A Zn-on-In substitution in ClInSe (P21/c) was studied in the study of a defect (r²SCAN+rVV10, against HSE06's band edges), where its acceptor-related photoluminescence band maximum ħω_max equals 1.35 eV and its defect formation energy E_f (EF at midgap, most favorable chemical potentials) equals 0.57 eV.
Within r²SCAN, against HSE06's band edges, a C-on-N substitution in NPaS (Pnma) is found to have an acceptor-related photoluminescence band maximum ħω_max of 0.94 eV and a classical carrier capture barrier ΔEb of 0.66 eV.